Calculated properties

HSE06@PBE gives a 2D form of GaTe (bilayer, 180° twist, Te on top of Te) a CBM depth below vacuum of 3.64 eV. DFT (PBE) gives a 2D form of WTe2 (bilayer, one layer rotated by 180°, Te at the hollow site) a CBM depth below vacuum of 3.57 eV. PBE+D3(BJ) predicts that a sheet of HfSe2 (two layers, turned 180°, Se over a hollow) has a CBM depth below vacuum of 5.54 eV. r2SCAN+rVV10 gives a 2D form of MoS2 (parallel-stacked bilayer with S in the hollow position) (remark: doubtful) a CBM depth below vacuum of 4.24 eV.